Simulation summary

Compound	Symmetry	System	Method	Result
BeCdSi$_{2}$As$_{4}$	I-4	(100) surface plane, outermost layer 2 As, subsurface BeCdSi$_{2}$	r²SCAN	outer atoms move out from slab middle (As) -0.08 Å
CaO$_{2}$	C2/c	(111) surface plane, outermost layer O, subsurface Ca, O and O	r²SCAN	outer atoms move out from slab middle (O) 0.05 Å
La6P2Se3S	C2/m	(100) surface, ending in La2PSe over La2SeS	r2SCAN+rVV10	outer atoms move out from slab middle (La) -0.15 Å; outer atoms move out from slab middle (P) 0.02 Å; outer atoms move out from slab middle (Se) 0.12 Å
YSc$_{2}$	C2/m	(001) surface plane, outermost layer Y, subsurface Sc	r²SCAN	outer atoms move out from slab middle (Y) -0.06 Å
CaPb$_{3}$	Pm-3m	(110) surface plane, outermost layer half a plane of Pb, subsurface CaPb	r²SCAN	outer atoms move out from slab middle (Pb) -0.17 Å
cubic ZrC	-	(100) surface plane, outermost layer ZrC, subsurface ZrC	r²SCAN	outer atoms move out from slab middle (Zr) -0.09 Å; outer atoms move out from slab middle (C) -0.02 Å
Sm(IO$_{3}$)$_{3}$·2H$_{2}$O	P-1	(010) surface plane, outermost layer half a plane of O, subsurface half a plane of H, O, 2 H, half a plane of O and IO	r2SCAN+rVV10	outer atoms move out from slab middle (O) 0.14 Å
SrCo$_{2}$Ge$_{2}$	I4/mmm	(101) surface plane, outermost layer Ge, subsurface Co	r²SCAN	outer atoms move out from slab middle (Ge) 0.10 Å
YB	Pnma	(100) surface plane, outermost layer Y, subsurface Y and 2 B	r²SCAN	outer atoms move out from slab middle (Y) -0.01 Å
rossite (CaV$_{2}$O$_{6}$·4H$_{2}$O)	-	(011) surface plane, outermost layer H, subsurface H (out of OH), OH$_{2}$ (out of O$_{2}$H$_{2}$), O (out of O$_{2}$H$_{2}$), H, O (out of OH), OH and Ca	r²SCAN	outer atoms move out from slab middle (H) -0.33 Å
Ba9Sn3N2	P-3m1	(10-10) surface, ending in half a plane of BaSn over 2 Ba	r²SCAN	outer atoms move out from slab middle (Ba) -0.26 Å; outer atoms move out from slab middle (Sn) -0.50 Å
CoGeTe	Pbca	(100) surface plane, outermost layer Ge, subsurface Te	r²SCAN	outer atoms move out from slab middle (Ge) -0.13 Å